Simulation summary

Si3Ge3N8 [Pm], -2.25% biaxial strain in the (001) plane
functional: PBE
electron band mass: 0.47 m_e

monoclinic TiSiO4 [P2/c], at 16 GPa
functional: MS2
electron band mass: 2.34 m_e

BaPbZr2O6 [I-42m]
functional: SCAN
remark: doubtful
electron band mass: 0.47 m_e

trigonal Na2BaS2 [P-3m1]
functional: PBE
electron band mass: 0.30 m_e

Ge2CO6 [C222], at 2.5 GPa
functional: r2SCAN
electron band mass: 0.48 m_e

monoclinic GaAl2InPAs3 [Pm], +1.5% biaxial strain in the (001) plane
functional: MS2
remark: doubtful
electron band mass: 0.18 m_e

monoclinic Zn5MgO6 [Cm], -2.4% uniaxial strain along [100]
functional: PBE
electron band mass: 0.19 m_e

trigonal Al2InP2As [P3m1]
functional: LAK
electron band mass: 0.37 m_e

SnSiO4 [Pmn21]
functional: SCAN
electron band mass: 0.32 m_e

antifluorite K2Se [Fm-3m], +3% biaxial strain in the (001) plane, other dimensions held
functional: PBEsol+SOC
electron band mass: 0.32 m_e

monoclinic Sn3Cd3Mg2O8 [C2]
functional: PBEsol
electron band mass: 1.07 m_e

cubic perovskite AlYO3, at 7.5 GPa
functional: PBE
electron band mass: 0.44 m_e

monoclinic Zn2MgO3 [Cm], -2% biaxial strain in the (001) plane
functional: LDA
electron band mass: 0.23 m_e

orthorhombic Zn3CdS2Se2 [Cmm2], +0.8% biaxial strain in the (100) plane
functional: PBEsol
electron band mass: 0.11 m_e

tetragonal TiZrSr2O6 [P4/mbm]
functional: PW91
remark: doubtful
electron band mass: 0.66 m_e

In2GeSiO7 [Cm]
functional: r2SCAN
electron band mass: 0.32 m_e